DFT results

AgGa2Ge [P4/mmm] | PET-OMAD-S (machine-learned potential) | C44 5.49 GPa | VRH Poisson's ratio 0.468 | longitudinal sound velocity vl (polycrystalline) 3.154 km s⁻¹ | isotropic aggregate VS 0.774 km s⁻¹ | Debye temperature from elastic constants 101.3 K
TaNbNi2 [P4/mmm, no. 123] | PET-OMAD-S (machine-learned potential) | C44 96.97 GPa | VRH Poisson's ratio 0.352 | longitudinal sound velocity vl (polycrystalline) 4.944 km s⁻¹ | isotropic aggregate VS 2.363 km s⁻¹ | Debye temperature from elastic constants 329.4 K
stannite-type Cu2CdSnS4 | PBEsol | C44 33.95 GPa | VRH Poisson's ratio 0.348 | longitudinal sound velocity vl (polycrystalline) 4.718 km s⁻¹ | isotropic aggregate VS 2.276 km s⁻¹ | Debye temperature from elastic constants 277.1 K
KN3 [P4/mmm] | PET-OMat-S (machine-learned potential) | C44 2.36 GPa | VRH Poisson's ratio 0.335
CsSr2O6I [R3, no. 146] | SevenNet-0 (machine-learned potential) | C44 23.68 GPa | VRH Poisson's ratio 0.311 | longitudinal sound velocity vl (polycrystalline) 4.388 km s⁻¹ | isotropic aggregate VS 2.296 km s⁻¹ | Debye temperature from elastic constants 289.4 K
BaLuB2O6 [R-3, no. 148] | SevenNet-0 (machine-learned potential) | C44 21.09 GPa | VRH Poisson's ratio 0.337 | longitudinal sound velocity vl (polycrystalline) 4.508 km s⁻¹ | isotropic aggregate VS 2.235 km s⁻¹ | Debye temperature from elastic constants 307.7 K
Fe3PdO [Pm-3m, no. 221] | PBEsol | C44 80.81 GPa | highest spin magnetic moment among all atomic sites 2.416 μB | VRH Poisson's ratio 0.321 | longitudinal sound velocity vl (polycrystalline) 6.041 km s⁻¹ | isotropic aggregate VS 3.105 km s⁻¹ | Debye temperature from elastic constants 463.9 K
V4SiSnC2 [P-6m2, no. 187] | PET-MAD-S 1.6 (machine-learned potential) | C44 127.3 GPa | VRH Poisson's ratio 0.276 | longitudinal sound velocity vl (polycrystalline) 6.798 km s⁻¹ | isotropic aggregate VS 3.782 km s⁻¹ | Debye temperature from elastic constants 543.5 K